First-principles data

Formula & Symmetry & Method & Result \\
\hline
C₂₀H₁₁F₂NO₂ & P1̄ & r2SCAN+rVV10 & mean atoms-in-molecules (AIM) charge on C 0.21 e; mean atoms-in-molecules (AIM) charge on H 0.08 e; mean atoms-in-molecules (AIM) charge on O -1.18 e; mean atoms-in-molecules (AIM) charge on N -1.27 e; mean atoms-in-molecules (AIM) charge on F -0.69 e \\
Mg2ZrTi & P4mm & r²SCAN & mean atoms-in-molecules (AIM) charge on Mg 0.45 e; mean atoms-in-molecules (AIM) charge on Zr -0.67 e; mean atoms-in-molecules (AIM) charge on Ti -0.24 e \\
ZnCeTlSe₃ & Cmcm & r2SCAN+rVV10 & mean atoms-in-molecules (AIM) charge on Tl 0.61 e; mean atoms-in-molecules (AIM) charge on Ce 1.79 e; mean atoms-in-molecules (AIM) charge on Zn 0.70 e; mean atoms-in-molecules (AIM) charge on Se -1.03 e \\
Ga₂In₃Ni₄ & C2/m & r²SCAN & mean atoms-in-molecules (AIM) charge on Ni -0.44 e; mean atoms-in-molecules (AIM) charge on In 0.46 e; mean atoms-in-molecules (AIM) charge on Ga 0.20 e \\
LiMnPO₄ (lithium manganese phosphate) & Pnma & r2SCAN+U & mean atoms-in-molecules (AIM) charge on Li 0.91 e; mean atoms-in-molecules (AIM) charge on Mn 1.60 e; mean atoms-in-molecules (AIM) charge on P 3.86 e; mean atoms-in-molecules (AIM) charge on O -1.59 e \\
PbAuAsO4 & P2/c & r²SCAN & mean atoms-in-molecules (AIM) charge on Pb 1.50 e; mean atoms-in-molecules (AIM) charge on Au 0.43 e; mean atoms-in-molecules (AIM) charge on As 2.81 e; mean atoms-in-molecules (AIM) charge on O -1.19 e \\
C12H17NO2S4 & P-1 & r2SCAN+rVV10 & mean atoms-in-molecules (AIM) charge on C -0.09 e; mean atoms-in-molecules (AIM) charge on H 0.07 e; mean atoms-in-molecules (AIM) charge on O -1.39 e; mean atoms-in-molecules (AIM) charge on N -1.59 e; mean atoms-in-molecules (AIM) charge on S 1.06 e \\
CdLaB₅O₁₀ & P2₁/c & r²SCAN & mean atoms-in-molecules (AIM) charge on La 2.29 e; mean atoms-in-molecules (AIM) charge on Cd 1.40 e; mean atoms-in-molecules (AIM) charge on B 2.43 e; mean atoms-in-molecules (AIM) charge on O -1.58 e \\
BiCa₃P & C2/c & r2SCAN+rVV10 & mean atoms-in-molecules (AIM) charge on Ca 1.41 e; mean atoms-in-molecules (AIM) charge on Bi -2.05 e; mean atoms-in-molecules (AIM) charge on P -2.17 e \\
Co₉Ta₂Sc & R3̄m & r²SCAN & mean atoms-in-molecules (AIM) charge on Sc 1.61 e; mean atoms-in-molecules (AIM) charge on Ta 0.96 e; mean atoms-in-molecules (AIM) charge on Co -0.39 e \\
Ta2MnFe3 & P63/mmc & r²SCAN & mean atoms-in-molecules (AIM) charge on Ta 0.78 e; mean atoms-in-molecules (AIM) charge on Mn -0.17 e; mean atoms-in-molecules (AIM) charge on Fe -0.47 e \\
Ag₂Mg₃Y₂ & C2/m & r²SCAN & mean atoms-in-molecules (AIM) charge on Y 1.52 e; mean atoms-in-molecules (AIM) charge on Mg 0.62 e; mean atoms-in-molecules (AIM) charge on Ag -2.45 e \\
RhNi₆Mo₂ & C2/m & r²SCAN & mean atoms-in-molecules (AIM) charge on Mo 0.82 e; mean atoms-in-molecules (AIM) charge on Ni -0.18 e; mean atoms-in-molecules (AIM) charge on Rh -0.56 e \\
Cu₄Pt₂Pd₃ & C2/m & r²SCAN & mean atoms-in-molecules (AIM) charge on Pd -0.11 e; mean atoms-in-molecules (AIM) charge on Pt -0.47 e; mean atoms-in-molecules (AIM) charge on Cu 0.32 e \\
Ni₂SiAs & Pbca & r²SCAN & mean atoms-in-molecules (AIM) charge on Ni -0.16 e; mean atoms-in-molecules (AIM) charge on Si 0.49 e; mean atoms-in-molecules (AIM) charge on As -0.16 e \\
V₂RbCs₃O₇ & C2/m & r²SCAN & mean atoms-in-molecules (AIM) charge on Cs 0.87 e; mean atoms-in-molecules (AIM) charge on Rb 0.88 e; mean atoms-in-molecules (AIM) charge on V 2.21 e; mean atoms-in-molecules (AIM) charge on O -1.13 e \\
ZrInCuTe₃ & P2₁/m & r2SCAN+rVV10 & mean atoms-in-molecules (AIM) charge on Cu 0.13 e; mean atoms-in-molecules (AIM) charge on In 0.59 e; mean atoms-in-molecules (AIM) charge on Zr 1.74 e; mean atoms-in-molecules (AIM) charge on Te -0.82 e \\
Sr₂As & Fm3̄m & r2SCAN+rVV10 & mean atoms-in-molecules (AIM) charge on Sr 1.25 e; mean atoms-in-molecules (AIM) charge on As -2.50 e \\
Ga₄CuNiMg₂ & Amm2 & r²SCAN & mean atoms-in-molecules (AIM) charge on Mg 1.60 e; mean atoms-in-molecules (AIM) charge on Ni -1.02 e; mean atoms-in-molecules (AIM) charge on Cu -0.93 e; mean atoms-in-molecules (AIM) charge on Ga -0.31 e \\
Sr7Au3 & P63mc & r²SCAN & mean atoms-in-molecules (AIM) charge on Sr 0.97 e; mean atoms-in-molecules (AIM) charge on Au -2.25 e \\
Cs3Lu2Cl9 & R-3c & r2SCAN+rVV10 & mean atoms-in-molecules (AIM) charge on Cs 0.88 e; mean atoms-in-molecules (AIM) charge on Lu 2.10 e; mean atoms-in-molecules (AIM) charge on Cl -0.76 e \\
NbVSb4 & Cm & r²SCAN & mean atoms-in-molecules (AIM) charge on Nb 0.91 e; mean atoms-in-molecules (AIM) charge on V 0.90 e; mean atoms-in-molecules (AIM) charge on Sb -0.45 e \\
Bi₆Ga₂Sr₅ & Pbam & r2SCAN+rVV10 & mean atoms-in-molecules (AIM) charge on Sr 1.38 e; mean atoms-in-molecules (AIM) charge on Ga 0.08 e; mean atoms-in-molecules (AIM) charge on Bi -1.18 e \\
AuAsSe & Pca2₁ & r2SCAN+rVV10 & mean atoms-in-molecules (AIM) charge on Au -0.08 e; mean atoms-in-molecules (AIM) charge on As 0.34 e; mean atoms-in-molecules (AIM) charge on Se -0.26 e \\